According to RPBE on rescaled r²SCAN geometries, an extra O atom in amorphous Ti35Si22N43 (mean over cells, without zero-point energy) (remark: not checked against measurements; a site's energy may be too low, if the glass itself settled; a most stable site has a host atom moved to another place, and a lower one may have been missed; for H in metallic glasses such barriers are mostly above the measured ones; a learned potential made the glass) has a diffusion barrier of 2.01 eV.